Calculated properties

At the r2SCAN level, ScSi2 [Cmcm, orthorhombic] shows a theoretical density of 3.33 g/cm³, an atomization energy per atom of 4.96 eV per atom and an electronic DOS g(E_F) of 0.346 per eV per atom.

According to r2SCAN, Al2S3 [Cc, monoclinic] has a theoretical density of 2.30 g/cm³, an energy above the convex hull of competing phases of 6 meV/atom and an atomization energy per atom of 4.44 eV per atom. In the lab, Al2S3 (P61) shows a cohesive energy of 4.59 eV per atom (heats of formation). In the lab, Al2S3 (wurtzite, P63mc) shows a density of 2.55 g/cm³.

At the r2SCAN0 level, Ba16O32VZr7 [P4/mmm, tetragonal] shows a theoretical density of 6.11 g/cm³ and an energy above the convex hull of competing phases of 6 meV/atom.

According to r2SCAN+rVV10, GeO8Ti3 [C222, orthorhombic] has a theoretical density of 4.29 g/cm³, an energy above the convex hull of competing phases of 39 meV/atom and an atomization energy per atom of 6.44 eV per atom.

At the r2SCAN level, Ga4KPt4 [I422, tetragonal] shows a theoretical density of 10.21 g/cm³, an energy above the convex hull of competing phases of 84 meV/atom, an atomization energy per atom of 4.45 eV per atom and an electronic DOS g(E_F) of 0.41 per eV per atom.

According to vdW-DF-cx, AsSe2 [C2, monoclinic] has a theoretical density of 5.35 g/cm³ and an energy above the convex hull of competing phases of 28 meV/atom.

At the r2SCAN+rVV10 level, AsTa3Te3 [P63/m, hexagonal] shows a theoretical density of 10.09 g/cm³, an energy above the convex hull of competing phases of 25 meV/atom, an atomization energy per atom of 5.55 eV per atom and an electronic DOS g(E_F) of 0.23 per eV per atom.

According to r2SCAN, HgMgNd [P-62m, hexagonal] has a theoretical density of 7.84 g/cm³, an energy above the convex hull of competing phases of -59 meV/atom and an electronic DOS g(E_F) of 0.68 per eV per atom.

According to r2SCAN+rVV10, K2Pd2Sn [R-3m, rhombohedral] has a theoretical density of 3.69 g/cm³, an energy above the convex hull of competing phases of 35 meV/atom and an atomization energy per atom of 3.14 eV per atom.

According to r2SCAN+U+rVV10, CoO6TeW [P21212, orthorhombic] has a theoretical density of 6.72 g/cm³ and an energy above the convex hull of competing phases of 57 meV/atom.

At the r2SCAN+rVV10 level, Cd7Hg8S8Te8Ti [P1, triclinic] shows a theoretical density of 6.52 g/cm³, an energy above the convex hull of competing phases of 144 meV/atom and an atomization energy per atom of 2.42 eV per atom.

At the PBEsol level, CrTi15N16 [Im-3m] shows a theoretical density of 5.59 g/cm³, an energy above the convex hull of competing phases of 18 meV/atom and an electronic DOS g(E_F) of 0.42 per eV per atom.